{"formula": "C11b Cr2Al", "sg": "I4/mmm", "case": "(110) surface, 8.3 Å film", "xc": "LDA", "work function [eV]": 5.1}
{"formula": "BaSi (100)", "sg": "Cmcm", "case": "7.6-Å-thick slab", "xc": "PBE+D3", "work function [eV]": 3.1}